Computed values

Crystal  Space group  System  Theory  Remark  γ_surf [J/m²]
Zr5Pb3  P63/mcm  (10-12) surface  DFT-r2SCAN  -  1.4
Y5Sb3(10-10)  P63/mcm  -  DFT-r2SCAN  -  0.9
tristrontium aluminate (Sr3Al2O6)  R-3  (3-1-21) face  DFT-r2SCAN  may be polar  1.2
Mg2Ag5Sn(201)  Pbam  -  DFT-r2SCAN  -  0.8
GaSn2Bi(114)  I-42d  -  r2SCAN+rVV10  -  0.6
θ-dinickel silicide(11-24)  -  treated as non-magnetic  DFT-r2SCAN  -  2.0
cubic BaTiO3  Pm-3m  (211) surface  r2SCAN+rVV10  may be polar  2.4
Sc4Te2Se(10-17)  R-3m  -  DFT-r2SCAN  -  0.4
PrCuGe2(001)  Cmcm  -  DFT-r2SCAN  -  0.9
Pd5B2(11-1)  C2/c  -  DFT-r2SCAN  -  1.6
CuCoO2  P63/mmc  (11-20) surface, no spin  DFT-PBEsol  -  1.6
zinc oxysulphate (Zn3O(SO4)2)  P21/m  (010) face  DFT-r2SCAN  -  0.6
Cu3SbTe4(213)  I-42m  -  r2SCAN+rVV10  -  0.5
BaRu4Sn6(101)  I-42m  -  RPBE  -  0.9
Ta5Al3C(21-30)  P63/mcm  -  DFT-r2SCAN  -  2.5
tetradymite-type Sb2Te2Se  R-3m  (0001) surface  r2SCAN+rVV10  -  0.2
Hf2ZrN2(01-18)  R-3m  -  DFT-r2SCAN  -  2.1
Y11Pd4Cd9(230)  Cmmm  -  DFT-r2SCAN  -  1.2
La16SnSi11  P-4  (001) surface  DFT-r2SCAN  -  1.0
Mg3Ga2Ge3  Pnma  (114) surface  DFT-r2SCAN  -  0.7
Fe4Rh3  R-3m  (01-12) surface  DFT-r2SCAN  -  2.2
Zr5Ge3C(10-12)  P63/mcm  -  DFT-r2SCAN  -  1.9
Sc3Pt7Si4(001)  C2/m  -  DFT-r2SCAN  -  1.6
TiRh3  Pm-3m  (100) surface  DFT-r2SCAN  -  2.6